* AuInAl (P4/nmm): r2SCAN unscreened plasma frequency 7.31 eV, root mean square (RMS) electron velocity on the Fermi surface 12.2 ×10⁵ m/s, ρλ 11.8 ×10⁻¹⁶ Ω m², lowest Drude plasma frequency 6.76 eV, maximum plasma frequency 7.57 eV, ρλ product along the best axis 11.1 ×10⁻¹⁶ Ω m²
* Ca2Pd (P-62m, #189): r2SCAN ε′(633 nm) -7.9, imaginary dielectric function ε2(633 nm) 11
* ErRhSi (Pnma, #62): r2SCAN Er 5d partial density of states at the Fermi level per eV per Er atom 0.43, Rh 4d partial density of states at the Fermi level per eV per Rh atom 0.35, Si 3p partial density of states at the Fermi level per eV per Si atom 0.30
* K2Cd2IrO6 (C2/m): r2SCAN mh* along a 1.3 m0, effective mass of holes in the b direction 3.7 m0